Computed values

* tetragonal Rh2USi2 (I4/mmm), +3.6% biaxial strain in the (110) plane: SevenNet-l3i5 (machine-learned potential) total energy per atom referenced to zero strain 35.35 meV/atom, mean biaxial stress (tension positive) 8.947 GPa